bare (111)-oriented iridium surface, ordered monolayer of the thiol C11H24S (R-SH → RS* + ½ H2, R = undecyl), areal density 4.49 nm⁻², 2-molecule supercell | rev-vdW-DF2 (remark: this kind of calculation missed its lab check; such tilts were far too large) | average tail tilt angle from the surface normal: 37.5 °
clean RuAl(110) surface, ordered monolayer of the phosphonic acid C12H11O3P (R-PO(OH)2 → RPO3H* + ½ H2, R = biphenyl-4-yl), areal density 3.19 nm⁻², 2-molecule supercell | rev-vdW-DF2 (remark: this kind of calculation missed its lab check; r2SCAN+rVV10's magnetism here may be an artefact; such tilts were far too large) | average tail tilt angle from the surface normal: 46.5 °
clean NiAl(110) surface, ordered monolayer of the phosphonic acid C10H6F17O3P (R-PO(OH)2 → RPO3* + H2, R = 1H,1H,2H,2H-perfluorodecyl), areal density 3.46 nm⁻², 2-molecule supercell | rev-vdW-DF2 (remark: this kind of calculation missed its lab check; such tilts were far too large) | average tail tilt angle from the surface normal: 36 °
clean MgO(100) surface, ordered monolayer of the alcohol C8H18O (R-OH → RO* + H*, R = octyl, H* on a surface anion), areal density 3.25 nm⁻², 2-molecule supercell | rev-vdW-DF2 (remark: this kind of calculation missed its lab check; such tilts were far too large; protons moved, so the layer isn't quite the equation's product) | average tail tilt angle from the surface normal: 55 °
bare AlN(10-10), ordered monolayer of the phosphonic acid C6H6F9O3P (R-PO(OH)2 → RPO3H* + H*, R = 1H,1H,2H,2H-perfluorohexyl, H* on a surface anion), 2.59 molecules per nm², 2 per cell | rev-vdW-DF2 (remark: this kind of calculation missed its lab check; such tilts were far too large; protons moved, so the layer isn't quite the equation's product) | average tail tilt angle from the surface normal: 59 °
clean rutile SnO2 (110) surface, ordered monolayer of the carboxylic acid C8H8O2 (R-COOH → RCOO* + H*, R = benzyl, H* on a surface anion), areal density 4.66 nm⁻², 2-molecule supercell | rev-vdW-DF2 (remark: this kind of calculation missed its lab check; sensitive to the slab's thickness; such tilts were far too large; not every molecule is bonded to the surface; protons moved, so the layer isn't quite the equation's product) | average tail tilt angle from the surface normal: 45 °
bare Al(111), ordered monolayer of the carboxylic acid C13H10O2 (R-COOH → RCOO* + ½ H2, R = biphenyl-4-yl), 4.84 molecules per nm², 2 per cell | rev-vdW-DF2 (remark: this kind of calculation missed its lab check; such tilts were far too large) | average tail tilt angle from the surface normal: 7.5 °
clean TiN(100) surface, ordered monolayer of the sulfonic acid C6H6O3S (R-SO3H → RSO3* + ½ H2, R = phenyl), areal density 3.2 nm⁻², 2-molecule supercell | rev-vdW-DF2 (remark: this kind of calculation missed its lab check; such tilts were far too large) | average tail tilt angle from the surface normal: 45 °
clean rutile GeO2 (110) surface, ordered monolayer of the phosphonic acid C10H6F17O3P (R-PO(OH)2 → RPO3H* + H*, R = 1H,1H,2H,2H-perfluorodecyl, H* on a surface anion), areal density 2.24 nm⁻², 2-molecule supercell | rev-vdW-DF2 (remark: this kind of calculation missed its lab check; sensitive to the slab's thickness; such tilts were far too large; protons moved, so the layer isn't quite the equation's product) | average tail tilt angle from the surface normal: 53.5 °
bare (110)-oriented tantalum surface, ordered monolayer of the carboxylic acid C8H8O2 (R-COOH → RCOO* + ½ H2, R = benzyl), areal density 3.72 nm⁻², 2-molecule supercell | rev-vdW-DF2 (remark: this kind of calculation missed its lab check; such tilts were far too large; a carboxylate has bent over, and binds through its carbon too) | average tail tilt angle from the surface normal: 40 °
bare (-111)-oriented monoclinic ZrO2 surface, ordered monolayer of the phosphonic acid C12H24F3O3P (R-PO(OH)2 → RPO3H* + H*, R = 12,12,12-trifluorododecyl, H* on a surface anion), areal density 4.51 nm⁻², 2-molecule supercell | rev-vdW-DF2 (remark: this kind of calculation missed its lab check; such tilts were far too large; a proton has passed between the heads, so the equation gives their average form) | average tail tilt angle from the surface normal: 35 °
bare (110)-oriented copper surface, ordered monolayer of the phosphonic acid C12H27O3P (R-PO(OH)2 → RPO3H* + ½ H2, R = dodecyl), areal density 4.46 nm⁻², 2-molecule supercell | rev-vdW-DF2 (remark: this kind of calculation missed its lab check; such tilts were far too large) | average tail tilt angle from the surface normal: 42 °
bare CoSi2(111), ending in a Si-Co-Si trilayer, ordered monolayer of the phosphonic acid C18H39O3P (R-PO(OH)2 → RPO3H* + ½ H2, R = octadecyl), areal density 4.1 nm⁻², 2-molecule supercell | rev-vdW-DF2 (remark: this kind of calculation missed its lab check; such tilts were far too large; a proton has passed between the heads, so the equation gives their average form; includes a rearrangement of the surface) | average tail tilt angle from the surface normal: 44 °
bare (111)-oriented nickel surface, ordered monolayer of the phosphonic acid C7H9O3P (R-PO(OH)2 → RPO3H* + ½ H2, R = benzyl), areal density 4.81 nm⁻², 2-molecule supercell | rev-vdW-DF2 (remark: this kind of calculation missed its lab check; such tilts were far too large) | average tail tilt angle from the surface normal: 20 °
clean wurtzite ZnO(10-10) slab, ordered monolayer of the carboxylic acid C9H18O2 (R-COOH → RCOO* + H*, R = octyl, H* on a surface anion), areal density 4.47 nm⁻², 3-molecule supercell | rev-vdW-DF2 (remark: this kind of calculation missed its lab check; such tilts were far too large) | average tail tilt angle from the surface normal: 36.3 °
bare (001)-oriented monoclinic HfO2 surface, ordered monolayer of the sulfonic acid C6H6O3S (R-SO3H → RSO3* + H*, R = phenyl, H* on a surface anion), areal density 2.53 nm⁻², 2-molecule supercell | rev-vdW-DF2 (remark: this kind of calculation missed its lab check; such tilts were far too large; includes a rearrangement of the surface) | average tail tilt angle from the surface normal: 56.5 °